Simulation summary

With DFT (PBE), we obtain for LaNb6Se8 in R-3 a volume per atom of 22.1 Å³ per atom.
With DFT-LDA, we obtain for HgPdF6 in R-3m a volume per atom of 11.5 Å³ per atom.